- oxygen vacancy near the interface between a HfO2/SiO2 stack and Si0.75Ge0.25(001) strained to the silicon lattice, 0.7 Å into the amorphous SiO2 from interface 1, the upper (001) face of Si0.75Ge0.25 against SiO2, total charge +1, reaction: among the atoms of Si-H-Si, a step that breaks Si-H and forms Si-Si and O-H: HISS + transition-state theory with a kT/h prefactor (remark: one path at one site in one model; a more direct path may be much lower; not checked against measurements) log10 of the forward rate constant (s⁻¹) from the ZPE-corrected barrier at 125 °C -18.0, log10 of the forward rate constant (s⁻¹) from the ZPE-corrected barrier at 400 °C -5.2
- an O vacancy near the interface of SiO2 on the polar faces of 4H-SiC, 3.5 Å into the amorphous SiO2 from interface 1, the Si face, (0001), of 4H-SiC against SiO2, total charge 0, reaction: Si-Si + H2 → Si-H + H-Si: r2SCAN+rVV10 + transition-state theory with a kT/h prefactor (remark: one path at one site in one model; not checked against measurements) log10 of the forward rate constant (s⁻¹) from the ZPE-corrected barrier at 125 °C -8.9, log10 of the forward rate constant (s⁻¹) from the ZPE-corrected barrier at 400 °C 0.2, log10 of the ZPE-corrected reverse rate constant in s⁻¹ at 125 °C -23.1, log10 of the ZPE-corrected reverse rate constant in s⁻¹ at 400 °C -8.1
- Ge dangling bond backed by two Si and one Ge near the interface of SiO2 on relaxed Si0.5Ge0.5(001), 1.4 Å into the Si0.5Ge0.5 from interface 1, total charge 0, reaction: Ge• + H2 → Ge-H + H: r2SCAN+rVV10 + transition-state theory with a kT/h prefactor (remark: one path at one site in one model; the released atom ends up bonded, not free; the same calculation in HSE06 missed its lab check) log10 of the forward rate constant (s⁻¹) from the ZPE-corrected barrier at 125 °C -1.8, log10 of the forward rate constant (s⁻¹) from the ZPE-corrected barrier at 400 °C 4.5, log10 of the ZPE-corrected reverse rate constant in s⁻¹ at 125 °C 3.8, log10 of the ZPE-corrected reverse rate constant in s⁻¹ at 400 °C 7.7
- a Si dangling bond (backed by three Si) near the interface of HfSiO4 on Si(001), 0.6 Å into the Si from interface 1, the upper (001) face of Si against HfSiO4, total charge 0, reaction: Si• + H2 → Si-H + H: LC-ωPBE + transition-state theory with a kT/h prefactor (remark: one path at one site in one model; the released atom ends up bonded, not free; the same calculation in HSE06 missed its lab check) log10 of the forward rate constant (s⁻¹) from the ZPE-corrected barrier at 125 °C 1.7, log10 of the forward rate constant (s⁻¹) from the ZPE-corrected barrier at 400 °C 6.5
- O-vacancy defect near the interface of an amorphous SiO2 film on amorphous InGaZnO4, 5.5 Å into the amorphous SiO2 from interface 1, total charge 0, reaction: Si-Si + H2 → Si-H + H-Si: RPBE + transition-state theory with a kT/h prefactor (remark: one path at one site in one model; may include a change elsewhere in the stack; not checked against measurements) log10 of the forward rate constant (s⁻¹) from the ZPE-corrected barrier at 125 °C -18.4, log10 of the forward rate constant (s⁻¹) from the ZPE-corrected barrier at 400 °C -5.4, log10 of the ZPE-corrected reverse rate constant in s⁻¹ at 125 °C -13.8, log10 of the ZPE-corrected reverse rate constant in s⁻¹ at 400 °C -2.6
- regular Si-Si bond near the nitrided SiO2/Si(001) interface, 1.2 Å into the Si from interface 1, total charge 0, reaction: Si-Si + H2 → Si-H + H-Si: r2SCAN + transition-state theory with a kT/h prefactor (remark: one path at one site in one model; not checked against measurements) log10 of the forward rate constant (s⁻¹) from the ZPE-corrected barrier at 125 °C -14.3, log10 of the forward rate constant (s⁻¹) from the ZPE-corrected barrier at 400 °C -3.0, log10 of the ZPE-corrected reverse rate constant in s⁻¹ at 125 °C -0.6, log10 of the ZPE-corrected reverse rate constant in s⁻¹ at 400 °C 5.1
- SiO2 on Si0.75Ge0.25(110) strained to Si, Si dangling bond (backed by three Si, a centre of the Pb family) near the interface, 0.7 Å into the Si0.75Ge0.25 from interface 2, total charge 0, reaction: Si• + H2 → Si-H + H: HSE06 + transition-state theory with a kT/h prefactor (remark: one path at one site in one model; the released atom ends up bonded, not free; this method missed its lab check) log10 of the forward rate constant (s⁻¹) from the ZPE-corrected barrier at 125 °C 2.4, log10 of the forward rate constant (s⁻¹) from the ZPE-corrected barrier at 400 °C 6.9, log10 of the ZPE-corrected reverse rate constant in s⁻¹ at 125 °C 7.1, log10 of the ZPE-corrected reverse rate constant in s⁻¹ at 400 °C 9.7
- Ga DB backed by three N atoms near the Al0.25Ga0.75N(0001)/Al2O3 interface, 0.9 Å into the Al0.25Ga0.75N from interface 1, the Ga face, (0001), of Al0.25Ga0.75N against Al2O3, total charge 0, reaction: Ga• + HF → Ga-F + H: r2SCAN+rVV10 + transition-state theory with a kT/h prefactor (remark: one path at one site in one model; the released atom ends up bonded, not free; the reactants have a lower arrangement; not checked against measurements) log10 of the forward rate constant (s⁻¹) from the ZPE-corrected barrier at 125 °C 5.5, log10 of the forward rate constant (s⁻¹) from the ZPE-corrected barrier at 400 °C 8.8
- S vacancy near the interface of an amorphous SiO2 layer on a MoS2 monolayer, 1.5 Å into the monolayer MoS2 from interface 1, total charge +1, reaction: H in the S vacancy → the vacancy + H on a nearby anion: r2SCAN+rVV10 + transition-state theory with a kT/h prefactor (remark: one path at one site in one model; may include a change elsewhere in the stack; not checked against measurements) log10 of the forward rate constant (s⁻¹) from the ZPE-corrected barrier at 125 °C -8.3, log10 of the forward rate constant (s⁻¹) from the ZPE-corrected barrier at 400 °C 0.6, log10 of the ZPE-corrected reverse rate constant in s⁻¹ at 125 °C -0.8, log10 of the ZPE-corrected reverse rate constant in s⁻¹ at 400 °C 5.1
- Si dangling bond with three Si back-bonds in the near-interface region of Si(001) covered by Si2N2O, 1.0 Å into the Si from interface 2, total charge 0, reaction: Si-H + HF → Si-F + H2: r2SCAN + transition-state theory with a kT/h prefactor (remark: one path at one site in one model; the bonds that change differ from those named; not checked against measurements) log10 of the forward rate constant (s⁻¹) from the ZPE-corrected barrier at 125 °C -5.4, log10 of the forward rate constant (s⁻¹) from the ZPE-corrected barrier at 400 °C 2.3, log10 of the ZPE-corrected reverse rate constant in s⁻¹ at 125 °C -13.3, log10 of the ZPE-corrected reverse rate constant in s⁻¹ at 400 °C -2.4
- AsGaIn≡As• defect near the interface of Al2O3 on As-ended In0.5Ga0.5As(001), 1.4 Å into the In0.5Ga0.5As from interface 2, the lower As-terminated (001) face of In0.5Ga0.5As against Al2O3, total charge 0, reaction: As• + NH3 → As-NH2 + H: r2SCAN+rVV10 + transition-state theory with a kT/h prefactor (remark: one path at one site in one model; the bonds that change differ from those named; the released atom ends up bonded, not free; not checked against measurements) log10 of the forward rate constant (s⁻¹) from the ZPE-corrected barrier at 125 °C 3.2, log10 of the forward rate constant (s⁻¹) from the ZPE-corrected barrier at 400 °C 7.4
- regular network Al-O bond near the interface of a-InGa3Zn2O8 with an a-Al2O3 overlayer, 0.1 Å into the amorphous InGa3Zn2O8 from interface 1, total charge 0, reaction: among the atoms of Al-O + H2, a step that breaks In-O and H-H and forms In-H, Zn-O and O-H: HISS + transition-state theory with a kT/h prefactor (remark: one path at one site in one model; a more direct path may be much lower; not checked against measurements) log10 of the forward rate constant (s⁻¹) from the ZPE-corrected barrier at 125 °C 0.9, log10 of the forward rate constant (s⁻¹) from the ZPE-corrected barrier at 400 °C 6.0
- oxygen vacancy near the Si4O5N2/Si(001) interface, 4.7 Å into the amorphous Si4O5N2 from interface 1, total charge +1, reaction: among the atoms of Si-H-Si, a step that breaks Si-H and forms N-H: HSE06 + transition-state theory with a kT/h prefactor (remark: one path at one site in one model; a more direct path may be much lower; not checked against measurements) log10 of the forward rate constant (s⁻¹) from the ZPE-corrected barrier at 125 °C -24.0, log10 of the forward rate constant (s⁻¹) from the ZPE-corrected barrier at 400 °C -8.7
- near-interface regular oxygen atom, a-Al2O3 on a-In3GaZn2O8, 5.2 Å into the amorphous Al2O3 from interface 1, total charge +1, reaction: O-H → H on another O, sought towards the channel's middle: HSE06 + transition-state theory with a kT/h prefactor (remark: one path at one site in one model; not checked against measurements) log10 of the forward rate constant (s⁻¹) from the ZPE-corrected barrier at 125 °C 8.3, log10 of the forward rate constant (s⁻¹) from the ZPE-corrected barrier at 400 °C 10.4, log10 of the ZPE-corrected reverse rate constant in s⁻¹ at 125 °C 5.7, log10 of the ZPE-corrected reverse rate constant in s⁻¹ at 400 °C 8.9
- an O vacancy near the interface of amorphous HfO2 on amorphous InGaZnO4, 1.5 Å into the amorphous HfO2 from interface 2, total charge 0, reaction: the O vacancy + H2 → 2 H on its cations: r2SCAN + transition-state theory with a kT/h prefactor (remark: one path at one site in one model; the reactants have a lower arrangement; not checked against measurements) log10 of the forward rate constant (s⁻¹) from the ZPE-corrected barrier at 125 °C 8.4, log10 of the forward rate constant (s⁻¹) from the ZPE-corrected barrier at 400 °C 10.5
- a Ge dangling bond (backed by three Ge) near the interface of nitrided GeO2 on Ge(001), 0.9 Å into the Ge from interface 1, total charge 0, reaction: Ge• + H2 → Ge-H + H: LC-ωPBE + transition-state theory with a kT/h prefactor (remark: one path at one site in one model; the released atom ends up bonded, not free; not checked against measurements) log10 of the forward rate constant (s⁻¹) from the ZPE-corrected barrier at 125 °C -3.0, log10 of the forward rate constant (s⁻¹) from the ZPE-corrected barrier at 400 °C 3.7
- an N vacancy near the interface of Si3N4 on the polar faces of GaN, 5.1 Å into the amorphous Si3N4 from interface 1, the Ga face, (0001), of GaN against Si3N4, total charge +1, reaction: among the atoms of the N vacancy + H2, a step that breaks Si-N, Si-N and H-H and forms H-Si, N-Si, Si-H, Si-H and Si-N: r2SCAN + transition-state theory with a kT/h prefactor (remark: one path at one site in one model; a more direct path may be much lower; not checked against measurements) log10 of the forward rate constant (s⁻¹) from the ZPE-corrected barrier at 125 °C 6.5, log10 of the forward rate constant (s⁻¹) from the ZPE-corrected barrier at 400 °C 9.3
- regular Hf-O bond near the interface of amorphous HfO2 on monolayer MoS2, 2.1 Å into the amorphous HfO2 from interface 1, total charge 0, reaction: Hf-O + H2 → Hf-H + H-O: r2SCAN+rVV10 + transition-state theory with a kT/h prefactor (remark: one path at one site in one model; not checked against measurements) log10 of the forward rate constant (s⁻¹) from the ZPE-corrected barrier at 125 °C 6.0, log10 of the forward rate constant (s⁻¹) from the ZPE-corrected barrier at 400 °C 9.1